Relaxed structures from a DFT study of Ti on C's site at the 30° Shockley partial in C (Fd-3m)

They can include metastable forms and reference structures, such as a clean host or a free molecule. Learned potentials proposed many of the starting structures, and made any amorphous part.

The defect in the perfect supercell (C575Ti, charge -1, net moment 1 μB), relaxed in r2SCAN:
576
Lattice="13.0796 -12.3316 0 13.0796 12.3316 0 0 0 10.0687" pbc="T T T"
C 13.079 -10.788 0.001
C 14.53 -10.277 0.001
C 10.172 -8.729 0.001
C 14.528 -8.736 0.001
C 11.624 -8.218 0.001
C 15.978 -8.226 0.002
C 7.265 -6.676 0.001
C 11.623 -6.678 0.001
C 15.974 -6.684 0.003
C 8.717 -6.163 0.001
C 13.074 -6.165 0.001
C 17.42 -6.173 0.006
C 8.717 -4.623 0.001
C 13.071 -4.624 0.001
C 17.386 -4.62 0.028
C 5.814 -4.108 0
C 10.169 -4.11 0.001
C 14.519 -4.11 0.003
C 18.822 -4.122 0.009
C 5.813 -2.568 0
C 10.17 -2.569 0.001
C 14.525 -2.568 0.002
C 23.252 -2.569 0.006
C 2.907 -2.054 0.001
C 7.265 -2.055 0
C 11.623 -2.056 0.001
C 15.977 -2.053 0.002
C 20.332 -1.985 0.009
C 2.906 -0.514 0.001
C 7.266 -0.514 0.001
C 11.625 -0.517 0.001
C 15.981 -0.511 0.002
C 20.323 -0.465 0.028
C 24.708 -0.509 0.001
C 0 0.001 0.002
C 4.359 -0.001 0.001
C 8.719 -0.001 0
C 13.078 -0.002 0.001
C 17.433 0.007 0.002
C 21.799 0.02 0.006
C 4.357 1.539 0.001
C 8.72 1.539 0.001
C 13.08 1.539 0.001
C 17.436 1.548 0.002
C 21.799 1.554 0.003
C 10.176 2.048 0.001
C 5.811 2.053 0.002
C 14.532 2.055 0.001
C 18.888 2.067 0.003
C 23.253 2.064 0.002
C 5.809 3.591 0.001
C 10.179 3.585 0.003
C 14.534 3.596 0.001
C 18.89 3.605 0.001
C 7.266 4.109 0.002
C 11.632 4.104 0.002
C 15.987 4.112 0.001
C 20.344 4.116 0.001
C 11.636 5.645 0.003
C 7.266 5.652 0.006
C 15.989 5.654 0.001
C 8.755 6.127 0.042
C 13.087 6.163 0.002
C 17.441 6.169 0.001
C 13.092 7.706 0.003
C 17.442 7.71 0
C 10.22 8.2 0.042
C 14.54 8.221 0.001
C 14.535 9.763 0.001
C 11.627 10.276 0.002
C 8.874 7.597 0.229
C 12.351 -10.274 1.26
C 12.35 -8.734 1.26
C 16.709 -8.737 1.26
C 9.444 -8.216 1.26
C 13.801 -8.221 1.26
C 9.444 -6.677 1.26
C 13.799 -6.68 1.261
C 18.159 -6.682 1.26
C 6.539 -6.162 1.259
C 10.896 -6.164 1.259
C 15.248 -6.167 1.262
C 6.54 -4.622 1.259
C 10.895 -4.624 1.26
C 15.237 -4.624 1.268
C 19.613 -4.631 1.254
C 7.991 -4.109 1.259
C 12.346 -4.111 1.26
C 16.678 -4.111 1.272
C 21.092 -4.125 1.288
C 3.635 -2.568 1.259
C 7.992 -2.569 1.259
C 12.348 -2.57 1.26
C 16.7 -2.566 1.263
C 21.076 -2.562 1.254
C 5.087 -2.054 1.259
C 9.444 -2.056 1.259
C 13.801 -2.055 1.26
C 18.158 -2.05 1.259
C 22.527 -2.053 1.259
C 0.728 -0.512 1.26
C 5.086 -0.514 1.259
C 9.445 -0.516 1.259
C 13.803 -0.515 1.26
C 18.159 -0.504 1.263
C 22.525 -0.507 1.26
C 2.18 0.001 1.26
C 6.539 -0.001 1.259
C 10.899 -0.004 1.259
C 15.256 0.001 1.26
C 19.608 0.032 1.272
C 23.979 0.004 1.26
C 2.179 1.541 1.26
C 6.539 1.538 1.26
C 10.901 1.535 1.26
C 15.258 1.542 1.26
C 23.978 1.545 1.26
C 19.611 1.561 1.268
C 3.631 2.054 1.26
C 7.993 2.051 1.26
C 12.355 2.051 1.26
C 16.71 2.059 1.26
C 21.07 2.066 1.262
C 7.995 3.589 1.262
C 12.357 3.591 1.26
C 16.712 3.6 1.26
C 21.07 3.604 1.261
C 5.083 4.108 1.26
C 9.459 4.083 1.275
C 13.81 4.109 1.26
C 18.164 4.117 1.26
C 9.465 5.603 1.28
C 13.813 5.65 1.26
C 18.166 5.656 1.259
C 6.537 6.163 1.259
C 10.918 6.152 1.268
C 15.264 6.166 1.26
C 10.952 7.705 1.28
C 15.266 7.708 1.26
C 12.383 8.218 1.275
C 16.716 8.223 1.259
C 12.361 9.763 1.262
C 13.81 10.278 1.26
C 13.078 -10.789 2.518
C 14.531 -10.276 2.518
C 10.17 -8.732 2.518
C 14.53 -8.735 2.518
C 11.623 -8.22 2.518
C 15.982 -8.222 2.518
C 7.265 -6.675 2.518
C 11.621 -6.679 2.518
C 15.98 -6.68 2.519
C 8.717 -6.163 2.518
C 13.072 -6.166 2.519
C 17.434 -6.167 2.518
C 8.717 -4.623 2.518
C 13.069 -4.624 2.52
C 17.428 -4.624 2.519
C 5.814 -4.108 2.517
C 10.168 -4.11 2.518
C 14.517 -4.111 2.522
C 18.888 -4.112 2.515
C 5.813 -2.568 2.518
C 10.17 -2.57 2.518
C 14.525 -2.569 2.519
C 18.89 -2.568 2.515
C 23.256 -2.568 2.519
C 2.909 -2.054 2.518
C 7.266 -2.055 2.518
C 11.623 -2.057 2.517
C 15.979 -2.053 2.519
C 20.345 -2.051 2.515
C 2.908 -0.513 2.518
C 7.266 -0.515 2.518
C 11.625 -0.518 2.517
C 15.981 -0.511 2.519
C 20.341 -0.504 2.519
C 24.707 -0.512 2.518
C 0 0.001 2.518
C 4.36 0 2.518
C 8.719 -0.003 2.518
C 13.078 -0.002 2.518
C 17.434 0.005 2.519
C 21.797 0.005 2.518
C 4.359 1.541 2.518
C 8.72 1.536 2.519
C 13.08 1.538 2.518
C 17.436 1.547 2.519
C 21.797 1.547 2.518
C 10.178 2.043 2.522
C 5.812 2.054 2.518
C 14.533 2.055 2.518
C 18.888 2.069 2.521
C 23.251 2.059 2.518
C 5.812 3.594 2.518
C 10.181 3.576 2.524
C 14.535 3.596 2.518
C 18.889 3.606 2.52
C 7.266 4.106 2.518
C 11.633 4.101 2.521
C 15.987 4.113 2.518
C 20.344 4.117 2.519
C 7.266 5.648 2.519
C 11.638 5.644 2.522
C 15.99 5.654 2.518
C 8.725 6.153 2.525
C 13.091 6.162 2.521
C 17.441 6.17 2.517
C 8.718 7.708 2.544
C 13.101 7.707 2.524
C 17.443 7.71 2.517
C 10.186 8.22 2.525
C 14.546 8.221 2.522
C 14.538 9.764 2.519
C 11.63 10.277 2.518
C 12.351 -10.275 3.776
C 12.35 -8.734 3.776
C 16.71 -8.735 3.776
C 9.444 -8.218 3.776
C 13.802 -8.221 3.776
C 9.443 -6.677 3.776
C 13.8 -6.68 3.776
C 18.162 -6.68 3.776
C 6.539 -6.161 3.776
C 10.895 -6.165 3.776
C 15.253 -6.166 3.776
C 6.54 -4.622 3.776
C 10.893 -4.624 3.776
C 15.249 -4.624 3.776
C 19.616 -4.625 3.776
C 7.991 -4.109 3.776
C 12.343 -4.111 3.776
C 16.705 -4.111 3.776
C 21.076 -4.114 3.776
C 3.636 -2.567 3.776
C 7.992 -2.569 3.776
C 12.347 -2.57 3.776
C 16.708 -2.568 3.776
C 21.072 -2.566 3.776
C 5.088 -2.054 3.776
C 9.444 -2.056 3.776
C 13.8 -2.055 3.776
C 18.163 -2.054 3.776
C 22.527 -2.053 3.776
C 0.728 -0.513 3.776
C 5.087 -0.514 3.776
C 9.445 -0.517 3.776
C 13.803 -0.514 3.776
C 18.162 -0.51 3.776
C 22.524 -0.51 3.776
C 2.18 0.001 3.776
C 6.539 -0.001 3.776
C 10.9 -0.007 3.776
C 15.255 0.002 3.776
C 19.616 0.007 3.776
C 23.979 0.002 3.776
C 2.179 1.542 3.776
C 6.539 1.539 3.776
C 10.903 1.529 3.776
C 15.258 1.543 3.776
C 23.977 1.544 3.776
C 19.615 1.55 3.776
C 12.356 2.049 3.776
C 3.632 2.055 3.776
C 7.993 2.051 3.776
C 16.71 2.06 3.776
C 21.07 2.061 3.776
C 7.994 3.591 3.776
C 12.359 3.589 3.776
C 16.712 3.601 3.776
C 21.07 3.602 3.776
C 5.084 4.109 3.776
C 9.452 4.098 3.776
C 13.811 4.107 3.776
C 18.164 4.119 3.776
C 9.451 5.641 3.776
C 13.816 5.649 3.776
C 18.166 5.658 3.776
C 6.538 6.163 3.776
C 10.907 6.16 3.776
C 15.267 6.166 3.776
C 10.911 7.706 3.776
C 15.273 7.709 3.776
C 12.366 8.22 3.776
C 16.72 8.223 3.776
C 12.358 9.763 3.776
C 13.81 10.277 3.776
C 13.078 -10.789 5.035
C 14.531 -10.276 5.035
C 10.17 -8.732 5.034
C 14.53 -8.735 5.035
C 11.623 -8.22 5.035
C 15.982 -8.222 5.034
C 7.265 -6.675 5.035
C 11.621 -6.679 5.034
C 15.98 -6.68 5.034
C 8.717 -6.163 5.035
C 13.072 -6.166 5.034
C 17.434 -6.167 5.034
C 8.717 -4.623 5.035
C 13.069 -4.624 5.032
C 17.428 -4.624 5.033
C 5.814 -4.108 5.035
C 10.168 -4.11 5.035
C 14.517 -4.111 5.031
C 18.888 -4.112 5.038
C 5.813 -2.568 5.035
C 10.17 -2.57 5.035
C 14.525 -2.569 5.033
C 18.89 -2.568 5.037
C 23.256 -2.568 5.033
C 2.909 -2.054 5.035
C 7.266 -2.055 5.035
C 11.623 -2.057 5.035
C 15.979 -2.053 5.033
C 20.345 -2.051 5.038
C 2.907 -0.513 5.035
C 7.266 -0.515 5.035
C 11.625 -0.518 5.035
C 15.981 -0.511 5.033
C 20.341 -0.504 5.033
C 24.707 -0.512 5.035
C 0 0.001 5.035
C 4.36 0 5.035
C 8.719 -0.003 5.035
C 13.078 -0.002 5.035
C 17.434 0.005 5.033
C 21.797 0.005 5.034
C 4.359 1.541 5.035
C 8.72 1.536 5.034
C 13.08 1.538 5.035
C 17.436 1.547 5.033
C 21.797 1.547 5.034
C 10.178 2.042 5.031
C 5.812 2.054 5.035
C 14.533 2.055 5.035
C 18.888 2.069 5.031
C 23.251 2.059 5.034
C 5.812 3.594 5.035
C 10.181 3.576 5.029
C 14.535 3.596 5.035
C 18.889 3.606 5.032
C 7.266 4.106 5.034
C 11.633 4.101 5.032
C 15.987 4.113 5.035
C 20.344 4.117 5.034
C 7.266 5.648 5.033
C 11.638 5.644 5.031
C 15.99 5.654 5.035
C 8.725 6.153 5.028
C 13.091 6.162 5.032
C 17.441 6.17 5.035
C 8.718 7.708 5.009
C 13.101 7.707 5.029
C 17.443 7.71 5.035
C 10.186 8.22 5.028
C 14.546 8.221 5.031
C 14.538 9.764 5.034
C 11.63 10.277 5.034
C 12.351 -10.274 6.293
C 12.35 -8.734 6.293
C 16.709 -8.737 6.293
C 9.444 -8.216 6.293
C 13.801 -8.221 6.293
C 9.444 -6.677 6.293
C 13.799 -6.68 6.292
C 18.159 -6.682 6.292
C 6.539 -6.162 6.293
C 10.896 -6.164 6.293
C 15.248 -6.167 6.29
C 6.54 -4.622 6.294
C 10.895 -4.624 6.293
C 15.238 -4.624 6.284
C 19.613 -4.631 6.298
C 7.991 -4.109 6.294
C 12.346 -4.111 6.293
C 16.678 -4.111 6.281
C 21.091 -4.125 6.265
C 3.635 -2.568 6.293
C 7.992 -2.569 6.294
C 12.348 -2.57 6.293
C 16.7 -2.566 6.29
C 21.076 -2.562 6.298
C 5.087 -2.054 6.293
C 9.444 -2.056 6.294
C 13.801 -2.055 6.293
C 18.158 -2.05 6.293
C 22.527 -2.053 6.294
C 0.728 -0.512 6.293
C 5.086 -0.514 6.293
C 9.445 -0.516 6.294
C 13.803 -0.515 6.293
C 18.159 -0.504 6.29
C 22.525 -0.507 6.292
C 2.18 0.001 6.293
C 6.539 -0.001 6.293
C 10.899 -0.004 6.293
C 15.256 0.001 6.293
C 19.608 0.032 6.281
C 23.979 0.004 6.293
C 2.179 1.541 6.293
C 6.539 1.538 6.293
C 10.901 1.535 6.293
C 15.258 1.542 6.293
C 23.978 1.545 6.293
C 19.611 1.561 6.284
C 3.631 2.054 6.293
C 7.993 2.051 6.293
C 12.355 2.051 6.293
C 16.71 2.059 6.293
C 21.07 2.066 6.29
C 7.995 3.589 6.29
C 12.357 3.591 6.292
C 16.712 3.6 6.293
C 21.07 3.604 6.292
C 5.083 4.108 6.293
C 9.459 4.083 6.278
C 13.81 4.109 6.293
C 18.164 4.117 6.293
C 9.465 5.603 6.273
C 13.813 5.65 6.292
C 18.166 5.656 6.293
C 6.537 6.163 6.294
C 10.918 6.152 6.284
C 15.264 6.166 6.293
C 10.952 7.705 6.273
C 15.266 7.708 6.293
C 12.383 8.218 6.278
C 16.716 8.223 6.293
C 12.361 9.763 6.29
C 13.81 10.278 6.292
C 8.874 7.597 7.323
C 15.974 -6.684 7.549
C 17.42 -6.173 7.546
C 17.386 -4.62 7.524
C 14.519 -4.11 7.55
C 18.822 -4.121 7.543
C 23.252 -2.569 7.547
C 20.332 -1.985 7.543
C 20.323 -0.465 7.524
C 21.799 0.02 7.546
C 21.799 1.554 7.549
C 18.888 2.067 7.55
C 10.179 3.585 7.549
C 11.636 5.645 7.55
C 7.266 5.652 7.547
C 8.755 6.127 7.51
C 13.092 7.705 7.549
C 10.22 8.2 7.51
C 13.079 -10.788 7.551
C 14.53 -10.277 7.551
C 10.172 -8.729 7.551
C 14.528 -8.736 7.551
C 11.624 -8.218 7.552
C 15.978 -8.226 7.551
C 7.265 -6.676 7.552
C 11.623 -6.678 7.552
C 8.717 -6.163 7.552
C 13.074 -6.165 7.551
C 8.717 -4.623 7.552
C 13.071 -4.624 7.551
C 5.814 -4.108 7.552
C 10.169 -4.11 7.552
C 5.813 -2.568 7.552
C 10.17 -2.569 7.552
C 14.525 -2.568 7.551
C 18.877 -2.558 7.554
C 2.907 -2.054 7.552
C 7.265 -2.055 7.552
C 11.623 -2.056 7.552
C 15.977 -2.053 7.551
C 2.906 -0.514 7.552
C 7.266 -0.514 7.552
C 11.625 -0.517 7.552
C 15.981 -0.511 7.551
C 24.708 -0.509 7.551
C 0 0.001 7.551
C 4.359 -0.001 7.552
C 8.719 -0.001 7.552
C 13.078 -0.002 7.552
C 17.433 0.007 7.551
C 4.357 1.539 7.552
C 8.72 1.539 7.552
C 13.08 1.539 7.552
C 17.436 1.548 7.551
C 10.176 2.048 7.552
C 5.811 2.053 7.551
C 14.532 2.055 7.552
C 23.253 2.064 7.551
C 5.809 3.591 7.551
C 14.534 3.596 7.552
C 18.89 3.605 7.551
C 7.266 4.109 7.551
C 11.632 4.104 7.551
C 15.987 4.112 7.552
C 20.344 4.116 7.552
C 15.989 5.654 7.552
C 13.087 6.163 7.551
C 17.441 6.169 7.552
C 17.442 7.71 7.552
C 14.54 8.221 7.552
C 14.535 9.763 7.552
C 11.627 10.276 7.551
C 12.355 -10.268 8.811
C 12.352 -8.73 8.811
C 16.701 -8.748 8.811
C 9.444 -8.216 8.811
C 13.803 -8.22 8.811
C 9.444 -6.677 8.811
C 13.801 -6.679 8.811
C 18.139 -6.719 8.811
C 6.539 -6.162 8.811
C 10.896 -6.164 8.811
C 15.25 -6.166 8.811
C 19.573 -6.189 8.811
C 19.317 -4.721 8.81
C 6.539 -4.622 8.811
C 10.895 -4.623 8.811
C 15.243 -4.623 8.811
C 7.992 -4.109 8.811
C 12.346 -4.111 8.811
C 16.685 -4.108 8.811
Ti 21.056 -4.099 8.811
C 3.634 -2.568 8.811
C 7.992 -2.568 8.811
C 12.348 -2.57 8.811
C 16.7 -2.566 8.811
C 21.062 -2.252 8.811
C 5.086 -2.054 8.811
C 9.444 -2.056 8.811
C 13.801 -2.055 8.811
C 18.154 -2.047 8.811
C 22.532 -2.004 8.811
C 0.726 -0.514 8.811
C 5.086 -0.514 8.811
C 9.445 -0.515 8.811
C 13.803 -0.514 8.811
C 18.158 -0.503 8.811
C 22.553 -0.476 8.811
C 2.177 -0.002 8.811
C 6.539 0 8.811
C 10.899 -0.003 8.811
C 15.256 0.001 8.811
C 19.607 0.025 8.811
C 23.991 0.025 8.811
C 2.176 1.538 8.811
C 6.539 1.54 8.811
C 10.901 1.536 8.811
C 15.258 1.543 8.811
C 19.612 1.557 8.811
C 23.986 1.556 8.811
C 3.626 2.049 8.811
C 7.993 2.054 8.811
C 12.354 2.052 8.811
C 16.71 2.059 8.811
C 21.07 2.064 8.811
C 7.994 3.596 8.811
C 12.356 3.592 8.811
C 16.712 3.6 8.811
C 21.071 3.603 8.811
C 5.067 4.09 8.811
C 9.453 4.103 8.811
C 13.809 4.109 8.811
C 18.164 4.117 8.811
C 9.462 5.639 8.811
C 13.812 5.651 8.811
C 18.166 5.656 8.811
C 10.911 6.157 8.811
C 15.263 6.166 8.811
C 10.916 7.696 8.811
C 15.265 7.708 8.811
C 12.361 8.217 8.811
C 16.716 8.223 8.811
C 12.353 9.761 8.811
C 13.806 10.276 8.811
C 18.877 -2.559 10.067
